DFT results

Calculations on the reaction Mo(PhMe)2(g) + 3 H2(g) → Mo(s) + PhMe(g) + 7/2 C2H4(g) with ωB97M-V with measured sublimation enthalpies (remark: this method missed its lab check) yield a ΔrH(298 K) of -0.69 eV.
With ωB97M-V with measured sublimation enthalpies, we obtain for the reaction 6 AlH3(N(CH3)3)(g) + RhF6(g) → Rh(s) + 6 AlF(g) + 6 N(CH3)3(g) + 9 H2(g) (remark: this method missed its lab check) a ΔrH(298 K) of -9.68 eV.
Calculations on the reaction Ni(acac)2(g) + 4 SiH2I2(g) → NiSi2(s) + 2 CH3C(O)CHCCH2(g) + 2 SiI2(g) + H2(g) + 2 H2O(g) + 4 HI(g) (acac: acetylacetonate) with CCSD(T) with measured sublimation enthalpies and rev-vdW-DF2's formation energy of the solid yield a ΔrH(298 K) of 7.07 eV.
Calculations on the reaction 2 Ni(dmap)2(g) + 2 Si2Cl6(g) → Ni2Si(s) + 4 CH3N(CH3)CH2C(CH3)O(g) + 3 SiCl4(g) + 2 H2(g) (dmap: 1-dimethylamino-2-propoxide) with ωB97M-V with measured sublimation enthalpies and rev-vdW-DF2's formation energy of the solid (remark: this method missed its lab check) yield a ΔrH(298 K) of -0.72 eV.